When the reaction Sr-O + HF → Sr-F + H-O of one molecule with one Sr-O bond in SrTiO$_{3}$ (amorphous) (lowest found in a search over such bonds) is calculated with PBE0-D3(BJ) on r2SCAN+rVV10 geometries (remark: the same calculation in r2SCAN+rVV10 missed its lab check on reaction energies; a learned potential made the glass; the search is unsure in glasses with a metal; the attacked bond doesn't fully break), the reaction energy (from the free gas and the empty glass, negative if favourable) is -2.16 eV.

When a Ga atom (bonded to 4 O at 1.80 to 1.88 Å) (the 3rd highest in coupling of 3 such) in amorphous GaZnO_x (Ga/Zn = 1/2) (defect-free, quenched sample 4) is calculated with r2SCAN meta-GGA (remark: such values missed their lab check; a learned potential made the glass), the quadrupole coupling C_Q of ⁷¹Ga is -11.4 MHz and the field-gradient asymmetry η is 0.85.

We ran r2SCAN meta-GGA on a complex of interstitial H and a Mo substitutional on W in 2H-tungsten disulphide (2H polytype, at the measured lattice, charge +1, Cs symmetry, local vibrational mode: the highest of 5) and found that its share of the mode's kinetic energy (on the defect's H) is 1 and its angle of the motion from the c axis (for the defect's H) is 90 degrees.

We ran rev-vdW-DF2 on interstitial Si beneath the N-terminated (10$\bar{1}$1) surface of ε-TaN (1.2 Si atoms/nm², most stable site 2.15 to 4.3 Å deep) (remark: a host atom moved far off its site; metastable, as a structure with a displaced host atom lies over 1 eV lower) and found that its vibrational frequency of Si in the fixed host (lowest of three modes) is 209 cm⁻¹, its vibrational frequency of Si in the fixed host (middle of three modes) is 471 cm⁻¹ and its vibrational frequency of Si in the fixed host (highest of three modes) is 585 cm⁻¹.

When the gas-phase protolysis Ga(CH3O)(CH3)2 + CH3OH → Ga(CH3O)2(CH3) + CH4 is calculated with ωB97M-V//ωB97X-D3(BJ), the Eckart tunneling factor at the highest transition state (100 °C) is 4.2, the Eckart tunneling factor at the highest transition state (200 °C) is 2.3, the Eckart tunneling factor at the highest transition state (300 °C) is 1.7 and the Eckart tunneling factor at the highest transition state (400 °C) is 1.5.

When Ge on Zn's site in MgZn7Se8 [F-43m] (an ordered alloy, on the 4b site with 4 Se neighbours at a mean 2.47 Å) is calculated with r2SCAN with HSE06 band edges (remark: the host's gap may be too narrow), the transition level above valence band (+2/+1) is 0.95 eV, the transition level below conduction band (+2/+1) is 1.55 eV, the transition level above valence band (+1/0) is 1.29 eV and the transition level below conduction band (+1/0) is 1.21 eV.

When a complex of an O vacancy and a La substitutional on Zr in hafnium zirconate [Pc] (polar orthorhombic phase, Hf and Zr in alternate (001) planes, charge -1, on the O site with 2 Zr at 2.04 to 2.16 Å and 1 Hf at 2.13 Å) is calculated with r2SCAN meta-GGA (remark: the vacancy's electrons may be shared out unevenly), the Bader charge of O (one atom 3.0 Å from the defect's centre) is -1.33 e, the Bader charge of O (one atom 3.1 Å from the defect's centre) is -1.34 e, the Bader charge of O (one atom 3.3 Å from the defect's centre) is -1.36 e, the Bader charge of O (mean over 2 atoms 3.4 Å from the defect's centre) is -1.33 e, the Bader charge of Hf (one atom 3.4 Å from the defect's centre) is 2.62 e and the Bader charge of O (one atom 3.5 Å from the defect's centre) is -1.37 e.

When Ge on Zn's site in ZnTe [F-43m] (neutral) is calculated with HSE06 hybrid DFT (remark: from a small supercell, whose images affect the defect strongly), the distance from Ge to Te (the 4 nearest Te) is 2.85 Å and the stretching force constant between Ge and Te (the 4 nearest Te) is 3.6 eV/Å².